Simulation summary

[DFT-PBEsol] diffusion of the pair of substitutional Mn and a vacancy on Al sites along the Σ5 (310)[001] symmetric tilt grain boundary in CsCl-type IrAl (remark: not checked against measurements): energy change on moving the defect from bulk IrAl to the boundary (negative if energetically favourable) = 0.46 eV